Computed values

* gas-phase reaction Al(CH3O)(CH3)2 → Al(CH3O) + C2H6: ωB97M(2)//PBE0-D3(BJ) (remark: not checked against measurements) molar reaction enthalpy at 298 K 99.3 kJ mol⁻¹
* gas-phase reaction CH2CHCHCHCCH → CH2CHCHCCCH + H: CCSD(T)//PBE0-D3(BJ) (remark: not checked against measurements) molar reaction enthalpy at 298 K 429.1 kJ mol⁻¹
* gas-phase conversion of ScBr3 to Sc(CH3O)Br2 via protonolysis by CH3OH with release of HBr: PBE0-D3(BJ)//ωB97X-D3(BJ) (remark: the same calculation in ωB97M-V missed its lab check on transition metals' reaction enthalpies) ΔH of reaction at 298 K 12.0 kJ mol⁻¹
* oxidative addition Ni(PF3)3(g) + H2O(g) → NiH(OH)(PF3)3(g): ωB97M-V//ωB97X-D3(BJ) (remark: this method missed its lab check on transition metals' reaction enthalpies; a species has a lower, rearranged form) ΔH of reaction at 298 K 71.8 kJ mol⁻¹, molar Gibbs energy change on reaction at 100 °C and a pressure of 1 bar 124.7 kJ mol⁻¹, molar Gibbs energy change on reaction at 200 °C and a pressure of 1 bar 139.1 kJ mol⁻¹, molar Gibbs energy change on reaction at 300 °C and a pressure of 1 bar 153.2 kJ mol⁻¹, molar Gibbs energy change on reaction at 400 °C and a pressure of 1 bar 167.2 kJ mol⁻¹
* the gas-phase reaction PH2(OiPr) → PH3 + Me2CO: PBE0-D3(BJ) (remark: not checked against measurements) enthalpy change of the reaction at 298 K 44.5 kJ mol⁻¹, entropy change of the reaction at 298 K and 1 bar 160 J/(mol K)
* the gas-phase reaction Rh(acac)3 → Rh(acac)2(CH3) + CH3C(O)CHCO, acac: acetylacetonate: r2SCAN-D4//PBE0-D3(BJ) (remark: not checked against measurements) molar reaction enthalpy at 298 K 209.3 kJ mol⁻¹
* gas-phase reaction CH3CH(CH3)NH2 → CH3CHNH2 + CH3: optB88-vdW//PBE0-D3(BJ) molar reaction enthalpy at 298 K 323.7 kJ mol⁻¹
* gas-phase reaction AlI3 → AlI2 + I: optB88-vdW//PBE0-D3(BJ) (remark: not checked against measurements) molar reaction enthalpy at 298 K 298.0 kJ mol⁻¹
* the gas-phase reaction AlH2(Me-amd) → AlH2(CH3NC(CH3)NCH2) + H, Me-amd: N,N'-dimethylacetamidinate: r2SCAN+rVV10//PBE0-D3(BJ) (remark: not checked against measurements) molar reaction enthalpy at 298 K 344.0 kJ mol⁻¹
* gas-phase reaction AlH2(nPr) → AlH + C3H8: r2SCAN-D4//PBE0-D3(BJ) (remark: not checked against measurements) enthalpy change of the reaction at 298 K 123.6 kJ mol⁻¹
* protonolysis channel of the gas-phase IrF6 + HN(CH3)2 reaction leading to Ir(N(CH3)2)F5 + HF: PBE0-D3(BJ)//ωB97X-D3(BJ) (remark: the same calculation in ωB97M-V missed its lab check on transition metals' reaction enthalpies; spin-contaminated; strong spin-orbit coupling is left out) ΔH of reaction at 298 K -175.1 kJ mol⁻¹
* ligand redistribution MoOCl3(g) + Al(CH3)3(g) → MoO(CH3)Cl2(g) + Al(CH3)2Cl(g): PBE0-D3(BJ)//ωB97X-D3(BJ) (remark: not checked against measurements) ΔH of reaction at 298 K -77.1 kJ mol⁻¹